First-principles data

Compound & Space group & Case & Theory & Result \\
\hline
CSi₅ & R32, rhombohedral & +1% equibiaxial strain in (0001) & Tersoff (force field) & E_strain 2.889 meV atom⁻¹; half-trace of the in-plane stress tensor (compression negative) 2.885 GPa \\
La₃Y₂LuO₉ & P3m1, trigonal & -2.25% equibiaxial strain in (10-10) & DFT-PBEsol & E_strain 5.072 meV atom⁻¹; half-trace of the in-plane stress tensor (compression negative) -2.463 GPa \\
W₃Au & Pm-3n, cubic & ε_[111] = +1.6%, uniaxial & EAM (force field) & E_strain 3.818 meV atom⁻¹; uniaxial normal stress (compression negative) 4.512 GPa \\
FeRh₄AuGa₂ & P4/mmm, tetragonal & -3% equibiaxial strain in (001) & DFT (LDA) & E_strain 13.27 meV atom⁻¹; half-trace of the in-plane stress tensor (compression negative) -5.816 GPa \\
rhombohedral graphite (carbon) & - & ε_[11-20] = +1.5%, uniaxial & DFT (LDA) & E_strain 5.295 meV atom⁻¹; uniaxial normal stress (compression negative) 15.71 GPa \\
In₆GaAs₆Sb & R3m, rhombohedral & +2.4% equibiaxial strain in (0001) & BEEF-vdW & E_strain 9.564 meV atom⁻¹; half-trace of the in-plane stress tensor (compression negative) 2.038 GPa \\
SrPb₂SnTe₃S & Pm, monoclinic & ε_[100] = +2%, uniaxial & PET-OMAD-S (machine-learned potential) & E_strain 1.198 meV atom⁻¹; uniaxial normal stress (compression negative) 0.605 GPa \\
delta-tungsten carbide & - & ε_[1-100] = -2.4%, uniaxial & PET-MAD-S 1.6 (machine-learned potential) & E_strain 10.03 meV atom⁻¹; uniaxial normal stress (compression negative) -12.76 GPa \\
Ba₂TiSnO₆ & Fm-3m, cubic & -2.25% equibiaxial strain in (001) & AM05 & E_strain 14.81 meV atom⁻¹; half-trace of the in-plane stress tensor (compression negative) -8.254 GPa \\
Ti₂Al₂C₃ & C2/m, monoclinic & +6.75% [001]/[010] shear strain & SevenNet-0 (machine-learned potential) & E_strain 14.84 meV atom⁻¹; σ_shear 6.009 GPa \\
Ni₂AgCu₅ & C2/m, monoclinic & (010) biaxial strain, ε_∥ = +2%, ε_⊥ = 0 & PET-OMat-S (machine-learned potential) & E_strain 9.594 meV atom⁻¹; half-trace of the in-plane stress tensor (compression negative) 5.922 GPa \\
lanthanum zirconate & Fd-3m, cubic & (001) biaxial strain, ε_∥ = +2%, ε_⊥ = 0 & CHGNet 0.3.0 (machine-learned potential) & E_strain 11.22 meV atom⁻¹; half-trace of the in-plane stress tensor (compression negative) 6.119 GPa \\